Simulation summary

* Nb2In4Al in #127: r²SCAN ρ 7.66 g cm⁻³, formation energy with respect to competing phases 33 meV/atom, crystal binding energy relative to isolated atoms 3.89 eV per atom, DOS(E_F) 0.47 per eV per atom
* NbN (niobium mononitride) in #225: r²SCAN ρ 8.27 g cm⁻³, crystal binding energy relative to isolated atoms 6.72 eV per atom, DOS(E_F) 0.427 per eV per atom [experiment: density = 8.4 g/cm³ (NaCl type), cohesive energy = 7.49 eV per atom (NaCl type)]
* Rb5SiO4(OH) in #12: r²SCAN ρ 3.90 g cm⁻³, formation energy with respect to competing phases -9 meV/atom, crystal binding energy relative to isolated atoms 4.05 eV per atom
* RbSr6N12 in #139: r²SCAN+rVV10 ρ 3.97 g cm⁻³, formation energy with respect to competing phases 42 meV/atom, crystal binding energy relative to isolated atoms 4.34 eV per atom, DOS(E_F) 0.22 per eV per atom
* In2SiO5 in #15: r²SCAN ρ 5.62 g cm⁻³, formation energy with respect to competing phases 18 meV/atom, crystal binding energy relative to isolated atoms 5.25 eV per atom
* chalcopyrite silver aluminium telluride: r²SCAN ρ 5.27 g cm⁻³, formation energy with respect to competing phases -49 meV/atom, crystal binding energy relative to isolated atoms 3.19 eV per atom
* NiPtSn in #194: r²SCAN ρ 13.59 g cm⁻³, formation energy with respect to competing phases 155 meV/atom, crystal binding energy relative to isolated atoms 4.75 eV per atom, DOS(E_F) 0.46 per eV per atom
* NiIr2Zn2Ge2 in #123: r²SCAN ρ 12.00 g cm⁻³, formation energy with respect to competing phases 105 meV/atom, crystal binding energy relative to isolated atoms 4.44 eV per atom, DOS(E_F) 0.40 per eV per atom
* LiAlP4 in #76: r²SCAN ρ 2.14 g cm⁻³, formation energy with respect to competing phases 83 meV/atom, crystal binding energy relative to isolated atoms 3.54 eV per atom
* HgZnTe2 in #115: r²SCAN+rVV10 ρ 6.93 g cm⁻³, formation energy with respect to competing phases 11 meV/atom, crystal binding energy relative to isolated atoms 2.19 eV per atom
* MgHfS3 in #12: r²SCAN ρ 4.65 g cm⁻³, crystal binding energy relative to isolated atoms 5.12 eV per atom
* Y3Ag2Al7 in #166: r²SCAN ρ 4.80 g cm⁻³, formation energy with respect to competing phases -30 meV/atom, crystal binding energy relative to isolated atoms 4.10 eV per atom, DOS(E_F) 0.35 per eV per atom
* aragonite calcium carbonate: r²SCAN ρ 2.97 g cm⁻³, formation energy with respect to competing phases -223 meV/atom, crystal binding energy relative to isolated atoms 6.08 eV per atom [experiment: density = 2.95 g/cm³ (aragonite, specific gravity); CaCO3 (R-3c): cohesive energy = 2849.3 kJ/mol, or 5.9062 eV per atom (298.15 K, enthalpy of atomisation at 298 K)]
* PtSc6Cl10 in #2: r²SCAN+rVV10 ρ 3.43 g cm⁻³, formation energy with respect to competing phases 1 meV/atom, crystal binding energy relative to isolated atoms 4.78 eV per atom
* Sr3Ag2As3 in C2/c: r²SCAN ρ 5.42 g cm⁻³, formation energy with respect to competing phases 50 meV/atom, crystal binding energy relative to isolated atoms 3.43 eV per atom, DOS(E_F) 0.31 per eV per atom
* TaNb38O40 in #75: r²SCAN ρ 7.38 g cm⁻³, formation energy with respect to competing phases 37 meV/atom, crystal binding energy relative to isolated atoms 6.84 eV per atom, DOS(E_F) 0.36 per eV per atom
* Nb2F5 in #229: r²SCAN ρ 5.07 g cm⁻³, formation energy with respect to competing phases -140 meV/atom, crystal binding energy relative to isolated atoms 5.46 eV per atom [experiment: density = 4.91 g/cm³ (cubic)]
* BiSc3(BO3)4 in #155: r²SCAN ρ 4.37 g cm⁻³, formation energy with respect to competing phases 0 meV/atom, crystal binding energy relative to isolated atoms 6.61 eV per atom
* Ba3BeV4(PO4)8 in P1: r²SCAN+U ρ 3.58 g cm⁻³
* Mn11Sb2O14 in #166: r²SCAN+U ρ 4.94 g cm⁻³, formation energy with respect to competing phases 103 meV/atom
* AlGeAsO6 in Pmn21: r²SCAN+rVV10 ρ 5.48 g cm⁻³, formation energy with respect to competing phases 30 meV/atom, crystal binding energy relative to isolated atoms 5.21 eV per atom
* LiBeSnPN4 in #7: r²SCAN ρ 4.56 g cm⁻³, formation energy with respect to competing phases 14 meV/atom, crystal binding energy relative to isolated atoms 4.63 eV per atom
* Th3SnO7 in #129: r²SCAN ρ 9.10 g cm⁻³, formation energy with respect to competing phases 23 meV/atom, crystal binding energy relative to isolated atoms 7.39 eV per atom
* GaS (gallium monosulfide) in #160: r²SCAN ρ 3.75 g cm⁻³, formation energy with respect to competing phases -94 meV/atom, crystal binding energy relative to isolated atoms 3.67 eV per atom [experiment: GaS (hexagonal, P63/mmc): density = 3.75 g/cm³]
* HgBe3I6 in #148: r²SCAN+rVV10 ρ 4.76 g cm⁻³, formation energy with respect to competing phases 75 meV/atom, crystal binding energy relative to isolated atoms 2.62 eV per atom
* LiBaInS3 in Imm2: r²SCAN+rVV10 ρ 4.19 g cm⁻³, crystal binding energy relative to isolated atoms 4.15 eV per atom
* Ta11Se2S3 in P21/m: r²SCAN+rVV10 ρ 13.48 g cm⁻³, formation energy with respect to competing phases 98 meV/atom, crystal binding energy relative to isolated atoms 7.18 eV per atom, DOS(E_F) 0.49 per eV per atom
* Ca6MnN5 in #193: r²SCAN ρ 2.98 g cm⁻³, formation energy with respect to competing phases -19 meV/atom, crystal binding energy relative to isolated atoms 4.33 eV per atom
* Cs2Co3Sb3 in #193: r²SCAN+rVV10 ρ 5.11 g cm⁻³, formation energy with respect to competing phases 402 meV/atom, crystal binding energy relative to isolated atoms 3.05 eV per atom, DOS(E_F) 0.29 per eV per atom
* CsAlTe2 in #12: r²SCAN+rVV10 ρ 4.35 g cm⁻³, formation energy with respect to competing phases 24 meV/atom, crystal binding energy relative to isolated atoms 3.37 eV per atom
* (VO)2P2O7 (divanadyl pyrophosphate) in #60: r²SCAN+U ρ 3.43 g cm⁻³, formation energy with respect to competing phases 7 meV/atom
* Tl16La16RhTi14VO64 in #99: r²SCAN+U+rVV10 ρ 7.32 g cm⁻³, formation energy with respect to competing phases 40 meV/atom